Q: What does HSE06 on r2SCAN geometries give for an O atom (bonded to 4 In at 2.12 to 2.45 Å) in low-density a-InGaZnO4 (ρ = 5.53 g/cm³) (defect-free, melt-quenched sample 6) (remark: such values missed their lab check; a learned potential made the glass)?
A: The electric quadrupole coupling constant C_Q of the O-17 nucleus is 3.55 MHz.